First-principles data

- Li2O (Pnma), Si substituting for Li (4-fold site), 1 in 32: DFT (LDA) total spin moment per cell 1 μB, maximum spin magnetic moment on a single atom 0.172 μB
- intermetallic YZrBi(100) surface (#139), thickness t = 6.4 Å: DFT (PBEsol) calculated E_g 0.00 eV
- BaCu2In (R-3m), Sn substituting for In, 1 in 8: MACE-MPA-0 (machine-learned potential) substitutional energy -0.41 eV
- PtSe (platinum selenide) (#84), (101) surface plane, thickness t = 9.6 Å: DFT (PBEsol) ionization energy 5.33 eV
- HfTi4C2N3 (#12): r²SCAN+SOC average DOS within approximately ±0.4 eV of the Fermi level 0.319 states/eV per atom
- intermetallic LaPdIn4Ga2 (#123), Cd_{In} center, 1 of 16 replaced: r²SCAN+SOC average DOS within approximately ±0.4 eV of the Fermi level 0.290 states/eV per atom
- La2RuAgC (lanthanum ruthenium silver carbide) (#123), neutral La_{i} center, supercell size: 30 atoms, reference: pure elements: vdW-DF-C09 (remark: doubtful: it includes the strain energy of another functional's geometry) formation enthalpy 3.57 eV
- InAl7P5As3 (#8), neutral V_{Al} center (site 7 of 7), supercell size: 32 atoms, reference: pure elements: DFT (PBEsol) (remark: doubtful: the cell, or its vacuum, may be too small for this result) formation enthalpy 3.64 eV
- Ba5Ge2Bi (#69), Al_{Ge} center, 1 of 8 replaced: PET-OMat-S (machine-learned potential) substitutional energy 1.13 eV
- intermetallic Ba3Ag2Sn2(010) surface (#12), thickness t = 12.4 Å: DFT (r2SCAN) average DOS within approximately ±0.2 eV of the Fermi level 0.532 states/eV per atom
- tetraberyllium boride (Be4B) (#129), neutral B_{Be} center (11-fold site), 40 atoms per supercell: LAK average DOS within approximately ±0.4 eV of the Fermi level 0.089 states/eV per atom
- Ga7Te10 (R32), Au substituting for Te (site 2 of 5), 1 in 20: DFT (r2SCAN) calculated largest gap near E_F 0.876 eV, calculated energy separation between the highest filled and lowest empty states 0.000 eV
- Al2Ti2GeO9 (#12), N_{O} center (site 1 of 7), 1 of 18 replaced: DFT (PBEsol) substitutional energy 4.60 eV
- MgZnIn2As2Se2 (Pm): hybrid DFT (HSE06) E_mix (ref. ZnInAsSe and MgInAsSe, both R3m) 2.775 meV per atom
- TaPtGe (tantalum platinum germanide) (#11): MACE-MPA-0 (machine-learned potential) mean atomic volume 16.8 Å³/atom
- YTaN2O (#26): DFT (r2SCAN) enthalpy of formation -2.23 eV per atom